First-principles data

formula & case & method & remark & result \\
\hline
hydroxylated m-ZrO$_2$(-111) slab carrying 4.5 bridging OH per nm² & reaction O-H* + MoO2Cl2 → O-MoO2Cl* + HCl at a full inhibitor layer of bis(dimethylamino)dimethylsilane (bound by SiMe2(NMe2)2 + H* → SiC4H12N* + C2H7N; 2.3 per nm²), 1.33 nm² surface unit cell & rev-vdW-DF2//r2SCAN+rVV10 & not checked against measurements; an unconfirmed saddle; the reference layer relaxed to a lower form & transition-state energy referenced to the reactants at infinite separation 1.73 eV; ΔE‡ (from the adsorbed state) 2.01 eV; change in transition-state energy on inhibition, inhibited minus uninhibited, most favourable site on each surface 3.44 eV \\
a-SiO$_2$ with an OH site density of 4.1 sites/nm² & reaction O-H* + Hf(MeCp)2Me(OMe) → O-Hf(MeCp)2Me* + MeOH (Hf(MeCp)2Me(OMe) = methoxo(methyl)bis(methylcyclopentadienyl)hafnium) at a full inhibitor layer of bis(dimethylamino)dimethylsilane (bound by SiMe2(NMe2)2 + H* → SiC4H12N* + C2H7N; 2.1 per nm²), 1.45 nm² surface unit cell & ωB97M-V//r2SCAN+rVV10 & not checked against measurements; one patch of a glass that a learned potential made; the slab has a lower form & transition-state energy referenced to the reactants at infinite separation 0.13 eV; ΔE‡ (from the adsorbed state) 1.19 eV; change in transition-state energy on inhibition, inhibited minus uninhibited, most favourable site on each surface 1.05 eV; ΔE$_r$ for forming the adsorbed products from the non-interacting reactants 0.08 eV; energy of the separated products relative to the separated reactants 0.38 eV \\
bare Ru(0001) & reaction [C6H6N]* + RuCpEt(CO)2 → [C6H6N]Ru(C5H5)Et(CO)* + CO (RuCpEt(CO)2 = dicarbonyl(cyclopentadienyl)(ethyl)ruthenium) at a full inhibitor layer of aniline (bound by aniline → C6H6N* + ½ H2; 1.9 per nm²), 1.57 nm² cell & optB88-vdW//r2SCAN+rVV10 & not checked against measurements & transition-state energy referenced to the reactants at infinite separation 0.61 eV; ΔE‡ (from the adsorbed state) 2.05 eV; ΔE$_r$ for forming the adsorbed products from the non-interacting reactants -1.46 eV; energy of the separated products relative to the separated reactants 0.64 eV \\
a-Si$_3$N$_4$ slab terminated by NH$_2$ (4.3 nm⁻²) and NH (4.3 nm⁻²) & reaction [C4H10N]H* + Hf(NMe2)4 → [C4H10N]Hf(NMe2)3* + HNMe2 (Hf(NMe2)4 = tetrakis(dimethylamido)hafnium) at a full inhibitor layer of butylamine (bound by BuNH2 → C4H11N*; 1.7 per nm²), 1.16 nm² surface unit cell & optB88-vdW//r2SCAN+rVV10 & not checked against measurements; an unconfirmed saddle; its edge-sharing tetrahedra may be unusually reactive; one patch of a glass that a learned potential made; other bonds change too; the slab has a lower form & transition-state energy referenced to the reactants at infinite separation -0.57 eV; ΔE‡ (from the adsorbed state) 0.83 eV \\
a-HfO$_2$ with an OH site density of 6.7 sites/nm² & reaction [C4H9O3P]H* + HfCp(NMe2)3 → [C4H9O3P]Hf(C5H5)(NMe2)2* + HNMe2 (HfCp(NMe2)3 = (cyclopentadienyl)tris(dimethylamido)hafnium) at a full inhibitor layer of butylphosphonic acid (bound by BuPO3H2 + OH* → PC4H10O3* + H2O; 3.3 per nm²), less one molecule per cell,, 1.19 nm² surface unit cell & optB88-vdW//r2SCAN+rVV10 & not checked against measurements; from a constrained structure, not a true saddle; one patch of a glass that a learned potential made & transition-state energy referenced to the reactants at infinite separation -1.03 eV; ΔE‡ (from the adsorbed state) 0.47 eV \\
clean TiN (100) facet & reaction Ru(dmbd)(CO)3 → Ru(dmbd)(CO)2* + CO* (Ru(dmbd)(CO)3 = tricarbonyl(2,3-dimethylbutadiene)ruthenium) at a full inhibitor layer of aniline (bound by aniline → C6H6N* + ½ H2; 4.5 per nm²), 1.78 nm² surface unit cell & optB88-vdW//r2SCAN+rVV10 & not checked against measurements; from a constrained structure, not a true saddle; its electronic state is in doubt; the inhibitors move aside, over an unknown barrier & transition-state energy referenced to the reactants at infinite separation 3.43 eV; ΔE‡ (from the adsorbed state) 4.00 eV; change in transition-state energy on inhibition, inhibited minus uninhibited, most favourable site on each surface 4.27 eV \\
clean Cu(111) surface & reaction HfCp(NMe2)3 → Hf(C5H5)(NMe2)2* + NMe2* (HfCp(NMe2)3 = (cyclopentadienyl)tris(dimethylamido)hafnium) at a full inhibitor layer of benzenethiol (bound by PhSH → C6H5S* + ½ H2; 5.4 per nm²), less one molecule per cell,, 1.48 nm² surface unit cell & r2SCAN+rVV10 & not checked against measurements; a surface atom is drawn up, over an unknown barrier; from a constrained structure, not a true saddle; the inhibitors move aside, over an unknown barrier & transition-state energy referenced to the reactants at infinite separation 3.25 eV; ΔE‡ (from the adsorbed state) 3.94 eV; change in transition-state energy on inhibition, inhibited minus uninhibited, most favourable site on each surface 4.02 eV \\
a-Al$_2$O$_3$ with an OH site density of 7.2 sites/nm² & reaction O-[C3H9Si]* + MoO2Cl2 → O-MoO2Cl* + [C3H9Si]Cl at a full inhibitor layer of hexamethyldisilazane (bound by SiMe3(NHSiMe3) + H* → SiC3H9* + SiC3H11N; 2.7 per nm²), less one molecule per cell,, 1.11 nm² surface unit cell & HSE06-D3(BJ)//r2SCAN+rVV10 & not checked against measurements; one patch of a glass that a learned potential made; the slab has a lower form & transition-state energy referenced to the reactants at infinite separation 0.07 eV; ΔE‡ (from the adsorbed state) 1.33 eV; ΔE$_r$ for forming the adsorbed products from the non-interacting reactants -0.93 eV; energy of the separated products relative to the separated reactants -0.33 eV \\
hydrogenated amorphous silicon carbide (SiC:H) with 42% H (modelled as Si40C44H60) & reaction Si-Si + HCl → Si-Cl + H-Si of one molecule with one Si-Si bond, at one 2.39 Å bond picked as typical, with the attacked Si bonded to 2 C and 2 Si, and the leaving Si to 1 H, 2 C and 1 Si at angles of 98°, 116° and 116° to the bond & r2SCAN on r2SCAN+rVV10 geometries & barely checked against measurements; the glass is a bond-switching model; probably about 0.2 eV too low, to judge by coupled cluster on molecules & energy of the activated complex relative to the free gas and the bare glass 1.54 eV; E$_a$ (from the molecule's lowest state next to the bond) 1.08 eV \\
clean W(110) surface & reaction Hf(OtBu)4 → C16H35HfO4* + H* (by C-H scission; Hf(OtBu)4 = tetrakis(tert-butoxo)hafnium) at a full inhibitor layer of butanal (bound by butanal → C4H7O* + ½ H2; 4.0 per nm²), less one molecule per cell,, 1.48 nm² surface unit cell & r2SCAN+rVV10 & not checked against measurements & transition-state energy referenced to the reactants at infinite separation -0.14 eV; ΔE‡ (from the adsorbed state) 1.01 eV; change in transition-state energy on inhibition, inhibited minus uninhibited, most favourable site on each surface 2.77 eV; ΔE$_r$ for forming the adsorbed products from the non-interacting reactants -1.15 eV \\
clean Mo(110) surface & reaction MoOF4 → MoOF3* + F* at a full inhibitor layer of aniline (bound by aniline → C6H6N* + ½ H2; 2.6 per nm²), less one molecule per cell,, 1.54 nm² surface unit cell & r2SCAN+rVV10 & not checked against measurements; from a constrained structure, not a true saddle & transition-state energy referenced to the reactants at infinite separation -5.06 eV \\
native copper oxide modeled as Cu$_2$O(100) with 5.6 bridging OH nm⁻² & reaction O-H* + WCl5 → O-WCl4* + HCl, 1.43 nm² surface unit cell & HSE06-D3(BJ)//r2SCAN+rVV10 & r2SCAN+rVV10 missed its lab check on barriers & transition-state energy referenced to the reactants at infinite separation -1.45 eV \\
amorphous Ta2O5 with 4.7 OH per nm² & reaction O-H* + Mo(NtBu)2(NMe2)2 → O-Mo(NtBu)(NHtBu)(NMe2)2* (Mo(NtBu)2(NMe2)2 = bis(tert-butylimido)bis(dimethylamido)molybdenum), 1.27 nm² cell & ωB97M-V//r2SCAN+rVV10 & r2SCAN+rVV10 missed its lab check on barriers; crowded by its periodic images; one patch of a glass that a learned potential made; the slab has a lower form & transition-state energy referenced to the reactants at infinite separation -1.13 eV \\